crystal; space group; theory; E_form [eV per atom]
orthorhombic LuNi2Cu2Be; Cmmm; DFT (PBEsol); -0.3